First-principles data

At the r²SCAN+rVV10 level, a single Mo adatom on Cu(111) shows a distance to the nearest Cu atom (at the easiest hop's saddle) of 2.53 Å, a height above the clean surface's outermost atom (at the easiest hop's saddle) of 2.08 Å, a Bader charge (at the easiest hop's saddle) of 0.40 e and a magnitude of its Hirshfeld spin moment (at the easiest hop's saddle) of 4.28 μB.